At the PET-OMat-S (machine-learned potential) level, the (100) surface of VNi3 (Pmmn) (4.0 Å film) shows a surface formation energy of 2.28 J/m^2.
At the optB88-vdW level, a Sc dopant on a Ca site (next to 4 Ca and 12 Pt) in InPt$_{8}$Ca$_{3}$ (Cm) (substituted fraction x = 1/9) shows a D(E) averaged from about 0.4 eV below to about 0.4 eV above E$_{F}$ of 0.501 states/eV per atom.
At the r²SCAN level, Al$_{3}$CoTa$_{2}$(10-10) (P6$_{3}$/mmc) (d$_{slab}$ = 4.4 Å) shows a D(E) averaged from about 0.2 eV below to about 0.2 eV above E$_{F}$ of 0.655 states/eV per atom, a spin polarisation near the Fermi level of -8.60 % and a maximum atom-resolved spin moment of 1.081 μB.
According to PBEsol, an In dopant on an Al site in AlAgYLa (P4mm) (substituted fraction x = 1/8) has a D(E) averaged from about 0.4 eV below to about 0.4 eV above E$_{F}$ of 0.749 states/eV per atom.